DFT results

Q: What does rev-vdW-DF2 give for N2H4 adsorbed on Ru(0001)?
A: The change in zero-point vibrational energy (ZPVE) upon adsorption is 0.07 eV, the q_Bader(ads) is 0.18 e, the ΔWF on adsorption, 1.02 nm² per adsorbate is -1.36 eV and the wavenumber of the stiffest harmonic adsorbate mode is 3365 cm-1.

Task: estimate the rev-vdW-DF2 result for SiHF3 adsorbed on Mo(111) (remark: some starts fell apart, so it may be short-lived).
Answer: change in zero-point vibrational energy (ZPVE) upon adsorption 0.01 eV, q_Bader(ads) -0.12 e, ΔWF on adsorption, 1.2 nm² per adsorbate -0.63 eV and wavenumber of the stiffest harmonic adsorbate mode 2292 cm-1

Task: estimate the rev-vdW-DF2 result for TiI3 adsorbed on Si/Ti-terminated C54-TiSi2(131) (axes a < b < c).
Answer: change in zero-point vibrational energy (ZPVE) upon adsorption 0.03 eV, q_Bader(ads) -0.30 e, ΔWF on adsorption, 1.11 nm² per adsorbate 0.06 eV and wavenumber of the stiffest harmonic adsorbate mode 260 cm-1

Task: estimate the rev-vdW-DF2 result for SiHF₃* on the Si-terminated hexagonal MoSi₂(10-11) surface.
Answer: change in zero-point vibrational energy (ZPVE) upon adsorption 0.02 eV, q_Bader(ads) -0.04 e, ΔWF on adsorption, 1.07 nm² per adsorbate 0.06 eV and wavenumber of the stiffest harmonic adsorbate mode 2295 cm-1